## gaseous SnMe3(OSiH3), name: trimethyl(siloxo)tin
ωB97M-V//ωB97X-D3(BJ) results
remark: the ion is at best metastable
contribution of tin 5p atomic orbitals to the molecular orbital holding the excess electron in the relaxed anion: 38 %
contribution of tin 5s atomic orbitals to the molecular orbital holding the excess electron in the relaxed anion: 19 %
contribution of carbon 2p atomic orbitals to the molecular orbital holding the excess electron in the relaxed anion: 14 %
contribution of oxygen 2p atomic orbitals to the molecular orbital holding the excess electron in the relaxed anion: 11 %
contribution of hydrogen 1s atomic orbitals to the molecular orbital holding the excess electron in the relaxed anion: 4 %
share of the attached electron's orbital in the relaxed anion not accounted for by the isolated atoms' occupied shells: 5 %

## gaseous SnCl(NH2)2, name: diamidochlorotin
ωB97M-V//ωB97X-D3(BJ) results
contribution of tin 5p atomic orbitals to the molecular orbital holding the excess electron in the relaxed anion: 35 %
contribution of tin 5s atomic orbitals to the molecular orbital holding the excess electron in the relaxed anion: 29 %
contribution of nitrogen 2p atomic orbitals to the molecular orbital holding the excess electron in the relaxed anion: 18 %
contribution of chlorine 3p atomic orbitals to the molecular orbital holding the excess electron in the relaxed anion: 10 %
root-mean-square (RMS) radius of the orbital occupied by the extra electron in the geometry-optimized anion: 2.0 Å

## gaseous SnH(NH2), name: amidohydridotin
ωB97M-V//ωB97X-D3(BJ) results
contribution of tin 5p atomic orbitals to the molecular orbital holding the excess electron in the relaxed anion: 91 %
contribution of nitrogen 2p atomic orbitals to the molecular orbital holding the excess electron in the relaxed anion: 6 %
root-mean-square (RMS) radius of the orbital occupied by the extra electron in the geometry-optimized anion: 2.3 Å

## gaseous SnCl(OEt), name: chloro(ethoxo)tin
ωB97M-V//ωB97X-D3(BJ) results
contribution of tin 5p atomic orbitals to the molecular orbital holding the excess electron in the relaxed anion: 88 %
contribution of oxygen 2p atomic orbitals to the molecular orbital holding the excess electron in the relaxed anion: 5 %
contribution of chlorine 3p atomic orbitals to the molecular orbital holding the excess electron in the relaxed anion: 4 %
root-mean-square (RMS) radius of the orbital occupied by the extra electron in the geometry-optimized anion: 2.1 Å

## gaseous SnHF, name: fluorohydridotin
ωB97M-V//ωB97X-D3(BJ) results
contribution of tin 5p atomic orbitals to the molecular orbital holding the excess electron in the relaxed anion: 95 %
root-mean-square (RMS) radius of the orbital occupied by the extra electron in the geometry-optimized anion: 2.2 Å

## gaseous SnMe2(NMe2), name: (dimethylamido)dimethyltin
ωB97M-V//ωB97X-D3(BJ) results
contribution of tin 5p atomic orbitals to the molecular orbital holding the excess electron in the relaxed anion: 52 %
contribution of tin 5s atomic orbitals to the molecular orbital holding the excess electron in the relaxed anion: 23 %
contribution of carbon 2p atomic orbitals to the molecular orbital holding the excess electron in the relaxed anion: 14 %
contribution of hydrogen 1s atomic orbitals to the molecular orbital holding the excess electron in the relaxed anion: 5 %
root-mean-square (RMS) radius of the orbital occupied by the extra electron in the geometry-optimized anion: 2.0 Å

## gaseous SnH2(CF3), name: dihydrido(trifluoromethyl)tin
ωB97M-V//ωB97X-D3(BJ) results
contribution of tin 5p atomic orbitals to the molecular orbital holding the excess electron in the relaxed anion: 61 %
contribution of tin 5s atomic orbitals to the molecular orbital holding the excess electron in the relaxed anion: 22 %
contribution of hydrogen 1s atomic orbitals to the molecular orbital holding the excess electron in the relaxed anion: 11 %
root-mean-square (RMS) radius of the orbital occupied by the extra electron in the geometry-optimized anion: 1.9 Å

## gaseous SnF(NH2)2, name: diamidofluorotin
ωB97M-V//ωB97X-D3(BJ) results
contribution of tin 5p atomic orbitals to the molecular orbital holding the excess electron in the relaxed anion: 33 %
contribution of tin 5s atomic orbitals to the molecular orbital holding the excess electron in the relaxed anion: 29 %
contribution of nitrogen 2p atomic orbitals to the molecular orbital holding the excess electron in the relaxed anion: 24 %
contribution of fluorine 2p atomic orbitals to the molecular orbital holding the excess electron in the relaxed anion: 5 %
root-mean-square (RMS) radius of the orbital occupied by the extra electron in the geometry-optimized anion: 2.0 Å

## gaseous SnH2(vinyl), name: dihydrido(vinyl)tin
ωB97M-V//ωB97X-D3(BJ) results
contribution of tin 5p atomic orbitals to the molecular orbital holding the excess electron in the relaxed anion: 62 %
contribution of tin 5s atomic orbitals to the molecular orbital holding the excess electron in the relaxed anion: 21 %
contribution of hydrogen 1s atomic orbitals to the molecular orbital holding the excess electron in the relaxed anion: 11 %
contribution of carbon 2p atomic orbitals to the molecular orbital holding the excess electron in the relaxed anion: 4 %
root-mean-square (RMS) radius of the orbital occupied by the extra electron in the geometry-optimized anion: 1.9 Å

## gaseous SnH3(NHtBu), name: (tert-butylamido)trihydridotin
ωB97M-V//ωB97X-D3(BJ) results
remark: the ion is at best metastable
contribution of tin 5p atomic orbitals to the molecular orbital holding the excess electron in the relaxed anion: 39 %
contribution of nitrogen 2p atomic orbitals to the molecular orbital holding the excess electron in the relaxed anion: 20 %
contribution of tin 5s atomic orbitals to the molecular orbital holding the excess electron in the relaxed anion: 16 %
contribution of hydrogen 1s atomic orbitals to the molecular orbital holding the excess electron in the relaxed anion: 16 %
share of the attached electron's orbital in the relaxed anion not accounted for by the isolated atoms' occupied shells: 5 %
root-mean-square (RMS) radius of the orbital occupied by the extra electron in the geometry-optimized anion: 2.3 Å

## gaseous SnMe3(NCO), name: (isocyanato)trimethyltin
ωB97M-V//ωB97X-D3(BJ) results
contribution of tin 5p atomic orbitals to the molecular orbital holding the excess electron in the relaxed anion: 42 %
contribution of tin 5s atomic orbitals to the molecular orbital holding the excess electron in the relaxed anion: 20 %
contribution of carbon 2p atomic orbitals to the molecular orbital holding the excess electron in the relaxed anion: 15 %
contribution of nitrogen 2p atomic orbitals to the molecular orbital holding the excess electron in the relaxed anion: 5 %
contribution of hydrogen 1s atomic orbitals to the molecular orbital holding the excess electron in the relaxed anion: 4 %
share of the attached electron's orbital in the relaxed anion not accounted for by the isolated atoms' occupied shells: 4 %

## gaseous SnEt2Cl, name: chlorodiethyltin
ωB97M-V//ωB97X-D3(BJ) results
contribution of tin 5p atomic orbitals to the molecular orbital holding the excess electron in the relaxed anion: 47 %
contribution of tin 5s atomic orbitals to the molecular orbital holding the excess electron in the relaxed anion: 21 %
contribution of carbon 2p atomic orbitals to the molecular orbital holding the excess electron in the relaxed anion: 18 %
contribution of chlorine 3p atomic orbitals to the molecular orbital holding the excess electron in the relaxed anion: 5 %
contribution of hydrogen 1s atomic orbitals to the molecular orbital holding the excess electron in the relaxed anion: 4 %
root-mean-square (RMS) radius of the orbital occupied by the extra electron in the geometry-optimized anion: 2.1 Å

## gaseous Sn(vinyl)2, name: divinyltin
ωB97M-V//ωB97X-D3(BJ) results
contribution of tin 5p atomic orbitals to the molecular orbital holding the excess electron in the relaxed anion: 81 %
contribution of carbon 2p atomic orbitals to the molecular orbital holding the excess electron in the relaxed anion: 18 %
root-mean-square (RMS) radius of the orbital occupied by the extra electron in the geometry-optimized anion: 2.3 Å

## gaseous SnEtCl, name: chloro(ethyl)tin
ωB97M-V//ωB97X-D3(BJ) results
contribution of tin 5p atomic orbitals to the molecular orbital holding the excess electron in the relaxed anion: 92 %
contribution of chlorine 3p atomic orbitals to the molecular orbital holding the excess electron in the relaxed anion: 4 %
root-mean-square (RMS) radius of the orbital occupied by the extra electron in the geometry-optimized anion: 2.2 Å

## gaseous SnH(NH2)2, name: diamidohydridotin
ωB97M-V//ωB97X-D3(BJ) results
contribution of tin 5p atomic orbitals to the molecular orbital holding the excess electron in the relaxed anion: 53 %
contribution of tin 5s atomic orbitals to the molecular orbital holding the excess electron in the relaxed anion: 24 %
contribution of hydrogen 1s atomic orbitals to the molecular orbital holding the excess electron in the relaxed anion: 11 %
contribution of nitrogen 2p atomic orbitals to the molecular orbital holding the excess electron in the relaxed anion: 9 %
root-mean-square (RMS) radius of the orbital occupied by the extra electron in the geometry-optimized anion: 1.9 Å

## gaseous Sn(OMe), name: methoxotin
ωB97M-V//ωB97X-D3(BJ) results
contribution of tin 5p atomic orbitals to the molecular orbital holding the excess electron in the relaxed anion: 93 %
contribution of oxygen 2p atomic orbitals to the molecular orbital holding the excess electron in the relaxed anion: 5 %
root-mean-square (RMS) radius of the orbital occupied by the extra electron in the geometry-optimized anion: 2.2 Å